| compound | space group | system | functional | result |
|---|---|---|---|---|
| PdRuTi₄ | P4/mmm, no. 123 | (001) biaxial strain, ε∥ = -3%, ε⊥ = 0 | MS-PBEl | energy relative to the unstrained cell 39.03 meV/atom; mean in-plane stress, positive in tension -12.86 GPa |
| NiMo | Pmma, no. 51 | under +6.75% shear between [001] and [100] | PET-MAD-S 1.6 (machine-learned potential) | energy relative to the unstrained cell 19.21 meV/atom; shear stress 7.048 GPa |
| B₃N₂As | I4̄m2, no. 119 | uniaxially strained by +0.75% along [110] | GFN1-xTB (tight binding) | energy relative to the unstrained cell 0.597 meV/atom; uniaxial stress, positive in tension 3.096 GPa |
| 211 MAX phase AlTa₂C | - | (101̄0) in-plane biaxial strain of +2.4% | PET-OMAD-S (machine-learned potential) | energy relative to the unstrained cell 18.48 meV/atom; mean in-plane stress, positive in tension 8.341 GPa |
| CuAlS2 | P63/mmc | -1.2% uniaxial strain along [11-20] | r2SCAN+D3(BJ)-ATM | energy relative to the unstrained cell 0.952 meV/atom; uniaxial stress, positive in tension -1.411 GPa |
| AuCs₂As | Cmcm, no. 63 | (001) in-plane biaxial strain of +1.5% | PET-MAD-S 1.6 (machine-learned potential) | energy relative to the unstrained cell 1.666 meV/atom; mean in-plane stress, positive in tension 0.461 GPa |
| Zn2OS | I-42d | -3.6% biaxial strain in the (100) plane | PBEsol | energy relative to the unstrained cell 13.87 meV/atom; mean in-plane stress, positive in tension -3.894 GPa |
| RhAg₂CsF₆ | R3̄, no. 148 | uniaxially strained by +0.8% along [112̄0] | PET-OMat-S (machine-learned potential) | energy relative to the unstrained cell 0.109 meV/atom; uniaxial stress, positive in tension 0.241 GPa |
| ZnBa₂F₆ | P3̄m1, no. 164 | uniaxially strained by +1.5% along [0001] | r2SCAN | energy relative to the unstrained cell 0.846 meV/atom; uniaxial stress, positive in tension 1.241 GPa |
| IGZO | R3m, no. 160 | (112̄0) in-plane biaxial strain of -3% | MACE-MPA-0 (machine-learned potential) | energy relative to the unstrained cell 14.58 meV/atom; mean in-plane stress, positive in tension -6.246 GPa |
| Ga2AlP3 | I-4m2 | +3% biaxial strain in the (001) plane, other dimensions held | PET-OMat-S (machine-learned potential) | energy relative to the unstrained cell 19.46 meV/atom; mean in-plane stress, positive in tension 4.668 GPa |
| AgC2N3 | Pnma | -1% uniaxial strain along [001] | r2SCAN | energy relative to the unstrained cell 0.049 meV/atom; uniaxial stress, positive in tension -0.102 GPa |
| germanium diselenide | I4̄2d, no. 122 | (110) in-plane biaxial strain of +3% | PBEsol | energy relative to the unstrained cell 5.326 meV/atom; mean in-plane stress, positive in tension 1.052 GPa |
| In₂LaCsI₆ | R3, no. 146 | (0001) in-plane biaxial strain of +1.6% | LDA | energy relative to the unstrained cell 1.019 meV/atom; mean in-plane stress, positive in tension 0.223 GPa |
| MgZnO2 | P4/mmm | -1.5% uniaxial strain along [110] | LDA | energy relative to the unstrained cell 1.491 meV/atom; uniaxial stress, positive in tension -3.541 GPa |
| CaF2-type cobalt disilicide | - | under +6.75% shear between [110] and [001] | PET-OMat-S (machine-learned potential) | energy relative to the unstrained cell 15.17 meV/atom; shear stress 5.200 GPa |
| ordered In₀.₂Al₀.₈P₀.₈Sb₀.₂ | R3m, no. 160 | [112̄0] axis strained by +3%, remaining dimensions unchanged | r2SCAN | energy relative to the unstrained cell 8.651 meV/atom; uniaxial stress, positive in tension 3.891 GPa |
| BiAlO₃ | C2/m, no. 12 | (001) biaxial strain, ε∥ = +2%, ε⊥ = 0 | PBEsol | energy relative to the unstrained cell 7.837 meV/atom; mean in-plane stress, positive in tension 4.912 GPa |
| Mg₂BaSeS₂ | Immm, no. 71 | uniaxially strained by -1.5% along [001] | optB88-vdW | energy relative to the unstrained cell 1.509 meV/atom; uniaxial stress, positive in tension -1.285 GPa |
| SnAgSb | F4̄3m, no. 216 | [001] axis strained by +2.25%, remaining dimensions unchanged | r2SCAN+rVV10 | energy relative to the unstrained cell 3.711 meV/atom; uniaxial stress, positive in tension 1.971 GPa |
| PbBa₂F₆ | Immm, no. 71 | (010) in-plane biaxial strain of +0.8% | MS-B86bl | energy relative to the unstrained cell 0.493 meV/atom; mean in-plane stress, positive in tension 0.753 GPa |
| ordered Mg₀.₂Zn₀.₈Se₀.₂Te₀.₈ | Imm2, no. 44 | uniaxially strained by -1.2% along [001] | MACE-MPA-0 (machine-learned potential) | energy relative to the unstrained cell 0.403 meV/atom; uniaxial stress, positive in tension -0.358 GPa |
| PdBaO₃ | P6₃mc, no. 186 | uniaxially strained by +1.2% along [112̄0] | BLYP | energy relative to the unstrained cell 0.604 meV/atom; uniaxial stress, positive in tension 0.989 GPa |
| ordered KNa₀.₅Li₀.₅S₀.₅Se₀.₅ | Pmm2, no. 25 | (100) in-plane biaxial strain of +1% | PBEsol | energy relative to the unstrained cell 0.787 meV/atom; mean in-plane stress, positive in tension 0.500 GPa |